{"compound": "boron nitride", "space_group": "F-43m", "system": "Si substitutional on B next to a N monovacancy (SiB–VN), charge -1, spin 1/2, about C1 symmetry, nucleus: B with 4 N at 1.54 to 1.57 Å, 2.48 Å from the atom with the most spin", "method": "r²SCAN on HSE06 geometries", "remark": "in a test radical the isotropic part was over 25% off the all-electron value", "¹¹B isotropic HFCC [MHz]": 13.6, "b(¹¹B) (A∥ = a + 2b) [MHz]": 1.87}